{"formula": "As₂FeLa", "sg": "Pmma", "xc": "r²SCAN", "net spin moment [Bohr magnetons per atom]": 0.00}
{"formula": "Cs2KVI6", "sg": "C2/m", "xc": "r²SCAN+U+rVV10 shifted to the HSE06 gap", "refractive index at 589 nm approximately along c*": 2.09, "refractive index along the b axis at 589 nm": 2.19, "index of refraction at 10° to the a-axis for a wavelength of 589 nm": 2.21}
{"formula": "Al₈Fe₂La", "sg": "Pbam", "xc": "r²SCAN", "net spin moment [Bohr magnetons per atom]": 0.00}
{"formula": "BiO₇Y₃", "sg": "P1̄", "xc": "r²SCAN", "⟨q_Bader⟩(Y) [e]": 2.26, "⟨q_Bader⟩(Bi) [e]": 2.61, "⟨q_Bader⟩(O) [e]": -1.34}